Calculated properties

RPBE predicts that the (10-11) surface of SmLu₂Pd₂ (No. 148) (remark: on (10−11), nearest to Lu) has a RPBE dissociative adsorption energy of H₂ (adjacent fragments) of -0.98 eV.